Calculated properties

We ran r2SCAN on tetragonal In3Au4AgBa2 [P-4m2, No. 115] and found that its resistivity times mean free path along worst axis is 28.1 ×10⁻¹⁶ Ω m².

When triclinic SbICl4 [P1, No. 1] is calculated with r2SCAN+rVV10, the field gradient Vzz (Sb) is -26.4 ×10²¹ V/m², the field gradient's asymmetry (Sb) is 0.13, the quadrupole coupling size (Sb) is 346 MHz, the highest NQR line (Sb) is 103 MHz, the field gradient Vzz (I) is 170 ×10²¹ V/m² and the field gradient's asymmetry (I) is 0.15.

We ran r2SCAN on orthorhombic YSrGe3 [Cmcm, No. 63] and found that its mean Bader basin volume (Sr) is 19.8 Å³, its mean Bader basin volume (Y) is 17.2 Å³ and its mean Bader basin volume (Ge) is 28.6 Å³.

We ran r2SCAN+rVV10 on monoclinic PtRhSb6 [C2/m, No. 12] and found that its resistivity times mean free path along worst axis is 36.6 ×10⁻¹⁶ Ω m².

We ran r2SCAN+U on monoclinic CeB4O8H2Cl [Cc, No. 9] and found that its electrons per atom (filled shells, B 2p) is 1.1, its band centre from the valence band top (filled shells, B 2p) is -7.38 eV, its electrons per atom (filled shells, O 2p) is 4.9, its band centre from the valence band top (filled shells, O 2p) is -5.36 eV, its electrons per atom (filled shells, Cl 3p) is 5.5 and its band centre from the valence band top (filled shells, Cl 3p) is -2.92 eV.

When CaRhIrAl2 [P4/nmm] is calculated with r2SCAN, the unscreened plasma energy of free electrons is 4.02 eV, the least unscreened plasma energy over polarisations is 3.04 eV, the lowest plasmon is 15.38 eV, the plasmonic quality −ε1/ε2 at 633 nm is 0.20, the sunlight absorbed by an opaque piece is 39 % and the daylight through a 10 nm film is 22 %.

We ran r2SCAN on orthorhombic CoYSi2 [Cmcm, No. 63] and found that its absorption of a small sphere in water (400 to 700 nm) is 16 μm²/μm³ and its absorption of a small sphere in water (700 to 1350 nm) is 8.2 μm²/μm³.

We ran r2SCAN on hexagonal TaInS2 [P-6m2, No. 187] and found that its mean Bader charge (In) is 0.37 e, its mean Bader charge (Ta) is 1.71 e and its mean Bader charge (S) is -1.04 e.